Q: What does SevenNet-0 (machine-learned potential) give for the Al-Pt-In compound AlPt₂In (No. 63)?
A: The modulus of rigidity (Hill average) is 27.29 GPa, the Young's modulus E in the Hill approximation is 76.41 GPa, the Poisson's ratio (Voigt–Reuss–Hill average) is 0.400, the longitudinal wave velocity of the polycrystalline aggregate is 3.642 km s⁻¹, the transverse elastic wave velocity in the polycrystal is 1.488 km s⁻¹ and the elastic Debye temperature θD is 191.7 K.